Simulation summary

Q: What does RPBE give for D022 Al3Hf (D0_22 structure) (remark: not checked against measurements)?
A: The AFS (sum of spin-up and spin-down) is 19.7 Å⁻², the mean Fermi velocity vF is 7.24 ×10⁵ m/s and the Fermi-level DOS per atom is 0.317 states/(eV atom).

Q: What does r2SCAN with spin–orbit coupling give for Os2Al3 (I4/mmm) (remark: not checked against measurements)?
A: The AFS (sum of spin-up and spin-down) is 18.8 Å⁻², the mean Fermi velocity vF is 5.01 ×10⁵ m/s and the Fermi-level DOS per atom is 0.346 states/(eV atom).

Task: estimate the RPBE result for Ni5Ga3 (Cmmm) (with b the longer of the a and b axes) (remark: not checked against measurements).
Answer: AFS (sum of spin-up and spin-down) 22.8 Å⁻², mean Fermi velocity vF 4.01 ×10⁵ m/s and Fermi-level DOS per atom 0.550 states/(eV atom)

Task: estimate the TASK result for YNi2Si2 (I4/mmm) (remark: not checked against measurements).
Answer: AFS (sum of spin-up and spin-down) 29.4 Å⁻², mean Fermi velocity vF 5.81 ×10⁵ m/s and Fermi-level DOS per atom 0.584 states/(eV atom)

Task: estimate the PBEsol result for PtCd (P4/mmm) (remark: not checked against measurements).
Answer: AFS (sum of spin-up and spin-down) 28.1 Å⁻², mean Fermi velocity vF 11.4 ×10⁵ m/s and Fermi-level DOS per atom 0.275 states/(eV atom)

Task: estimate the HSE06 result for B20 PtAl (P213) (remark: not checked against measurements).
Answer: AFS (sum of spin-up and spin-down) 7.86 Å⁻², mean Fermi velocity vF 7.01 ×10⁵ m/s and Fermi-level DOS per atom 0.120 states/(eV atom)

Q: What does RPBE give for LuGa3 (Pm-3m) (remark: not checked against measurements)?
A: The AFS (sum of spin-up and spin-down) is 32.3 Å⁻², the mean Fermi velocity vF is 9.80 ×10⁵ m/s and the Fermi-level DOS per atom is 0.454 states/(eV atom).

Q: What does HSE06 give for L10 PdCd (remark: not checked against measurements)?
A: The AFS (sum of spin-up and spin-down) is 25.7 Å⁻², the mean Fermi velocity vF is 14.1 ×10⁵ m/s and the Fermi-level DOS per atom is 0.201 states/(eV atom).

Q: What does r2SCAN with spin–orbit coupling give for Ti2SnC MAX phase (P63/mmc) (remark: not checked against measurements)?
A: The AFS (sum of spin-up and spin-down) is 23.2 Å⁻², the mean Fermi velocity vF is 5.69 ×10⁵ m/s and the Fermi-level DOS per atom is 0.416 states/(eV atom).

Q: What does HSE06 give for Heusler Ni2HfAl (Fm-3m) (remark: not checked against measurements; this method has a lower state, which isn't used)?
A: The AFS (sum of spin-up and spin-down) is 30.5 Å⁻², the mean Fermi velocity vF is 5.38 ×10⁵ m/s and the Fermi-level DOS per atom is 0.514 states/(eV atom).

Q: What does PBEsol give for δ-TaN (Fm-3m) (remark: not checked against measurements; the lattice has imaginary phonons at 295 K in one or more functionals)?
A: The AFS (sum of spin-up and spin-down) is 66.7 Å⁻², the mean Fermi velocity vF is 11.3 ×10⁵ m/s and the Fermi-level DOS per atom is 0.391 states/(eV atom).

Task: estimate the RPBE result for Heusler Pd2HfAl (Fm-3m) (remark: not checked against measurements; the lattice has imaginary phonons at 295 K in one or more functionals).
Answer: AFS (sum of spin-up and spin-down) 27.0 Å⁻², mean Fermi velocity vF 5.08 ×10⁵ m/s and Fermi-level DOS per atom 0.593 states/(eV atom)